Simulation summary

DFT-PBEsol run on K2BaGa9 in I-4m2 finished: mean atomic volume = 23.5 Å^3/atom
r2SCAN, of the electrons alone, at long wavelengths run on CsBa2SnS4Cl in P21/c finished: refractive index anisotropy (Δn) = 0.033, refractive index (RI) = 2.040
DFT-r2SCAN run on Ba3PbS4 in I4/mmm finished: m*_DOS,e = 0.89 mₑ, minimum directional electron effective mass = 0.24 mₑ, electron effective mass in the heaviest direction = 4.43 mₑ, splitting between the lowest and next conduction bands at the conduction band minimum = 0.19 eV, valence-band DOS effective mass = 0.92 mₑ, mh* along the lightest direction = 0.33 mₑ
r2SCAN, of the electrons alone, at long wavelengths run on matlockite-type SrClF in P4/nmm finished: refractive index (RI) = 1.661, refractive index anisotropy (Δn) = 0.018; vs expt.: refractive index = 1.651 (at 589 nm, middle principal value)